mBEEF predicts that the (100) facet of tetragonal GaCuSrSi₂ (I-4m2, #119) (film 8.5 angstroms in thickness) has a work function of 3.70 eV.

HSE06 predicts that the (001) surface of PtCu8 (I4/mmm) (3.6 Å film) (remark: doubtful) has a work function of 4.79 eV.

r2SCAN+D3(BJ) gives the (001) facet of monoclinic Sc₅S₂ (C2/c, #15) (film 12.4 angstroms in thickness) a work function of 3.38 eV.

HSE06 gives the (001) facet of orthorhombic Al₂GaPAs₂ (Immm, #71) (film 22.7 angstroms in thickness) a work function of 4.75 eV.

PBEsol predicts that the (111) facet of cubic Tl₃Eu (Pm-3m, #221) (film 8.2 angstroms in thickness) has a work function of 3.45 eV.

AM05 predicts that the (010) facet of orthorhombic CoMoNbTi (Imm2, #44) (film 8.5 angstroms in thickness) has a work function of 3.77 eV.

HSE06 gives the (001) surface of FeZn2 (Cmcm) (8.4 Å film) a work function of 4.56 eV.

r2SCAN predicts that the (010) facet of monoclinic ZnY₆Se₅ (C2/m, #12) (film 18.2 angstroms in thickness) has a work function of 2.64 eV.

r2SCAN predicts that the (001) surface of CaCo4Sn6 (I-42m) (9.3 Å film) has a work function of 4.67 eV.

BEEF-vdW gives a sheet of Zr2PS2 (R-3m) (2 layers) a work function of 5.78 eV.

HSE06 predicts that the (11-20) facet of rhombohedral GaInAs₂ (R-3m, #166) (film 9.6 angstroms in thickness) has a work function of 4.81 eV.

HSE06 predicts that the (11-20) surface of BaMgAgGa (R3m) (4.7 Å film) has a work function of 3.00 eV.